First-principles data

- AuIn<sub>2</sub> [No. 62], -1% isotropic strain within the (010) plane: DFT (PBEsol) (remark: doubtful) strain energy per atom 1.689 meV/atom
- Pd7In [I4/mmm], -4.5% uniaxial strain along [001]: DFT (PBEsol) (remark: doubtful) strain energy per atom 7.543 meV/atom
- elemental bismuth-I, +0.75% axial strain in the [11-20] direction: PET-OMat-S (machine-learned potential) strain energy per atom 0.280 meV/atom, uniaxial stress σ (positive in tension) 0.342 GPa
- Zr<sub>2</sub>Hf<sub>2</sub>PtSe<sub>10</sub> [No. 156], -0.75% axial strain in the [11-20] direction: r2SCAN+rVV10 strain energy per atom 0.554 meV/atom, uniaxial stress σ (positive in tension) -0.912 GPa
- Sn5Ge10Pb [P3m1], +2% biaxial strain in the (0001) plane, other dimensions held: PET-OMat-S (machine-learned potential) strain energy per atom 7.525 meV/atom, mean in-plane normal stress in the tension-positive convention 1.988 GPa
- GeSb2Te4, sheet, +1% uniaxial strain along a shortest lattice vector: MACE-MPA-0 (machine-learned potential) strain energy per atom 0.410 meV/atom, 2D uniaxial stress σ (positive in tension) 0.566 N/m
- Na<sub>3</sub>Ag<sub>3</sub>As<sub>2</sub> [No. 166], +3.6% axial strain along [1-100] at fixed cross-section: r2SCAN meta-GGA strain energy per atom 5.051 meV/atom, uniaxial stress σ (positive in tension) 1.951 GPa
- Sr4Zr3O10 [I4/mmm], +2% uniaxial strain along [110]: DFT (PBEsol) strain energy per atom 3.239 meV/atom, uniaxial stress σ (positive in tension) 3.716 GPa
- Cd<sub>2</sub>Hg<sub>2</sub>S<sub>3</sub>Se [No. 6], -2.25% isotropic strain within the (010) plane: DFT (PBEsol) strain energy per atom 6.869 meV/atom, mean in-plane normal stress in the tension-positive convention -1.818 GPa
- L10 TiIr, -2.4% axial strain along [001] at fixed cross-section: WC (remark: doubtful) strain energy per atom 10.64 meV/atom
- K<sub>2</sub>Li<sub>2</sub>HfS<sub>4</sub> [No. 12], shear strain of +2.25% between the [010] and [001] directions: DFT (PBEsol) strain energy per atom 0.509 meV/atom, τ<sub>shear</sub> 0.349 GPa
- MoSe<sub>2</sub> (molybdenum(IV) selenide) [No. 12], +1.5% isotropic strain within the (100) plane: r2SCAN+rVV10 strain energy per atom 5.448 meV/atom, mean in-plane normal stress in the tension-positive convention 2.697 GPa
- Hf<sub>3</sub>Ga<sub>2</sub> [No. 127], +2% isotropic strain within the (001) plane: PET-OMAD-S (machine-learned potential) strain energy per atom 7.208 meV/atom, mean in-plane normal stress in the tension-positive convention 2.350 GPa
- Sc<sub>2</sub>OS<sub>2</sub> [No. 129], +3.6% isotropic strain within the (001) plane: SevenNet-0 (machine-learned potential) strain energy per atom 24.33 meV/atom, mean in-plane normal stress in the tension-positive convention 5.870 GPa
- NbW<sub>2</sub>Mo<sub>4</sub> [No. 12], +1.6% axial strain in the [001] direction: PET-MAD-S 1.6 (machine-learned potential) strain energy per atom 2.804 meV/atom, uniaxial stress σ (positive in tension) 3.409 GPa
- L12 TiAl3 [Pm-3m], +1.5% biaxial strain in the (001) plane, other dimensions held: EAM (force field) strain energy per atom 5.966 meV/atom, mean in-plane normal stress in the tension-positive convention 3.643 GPa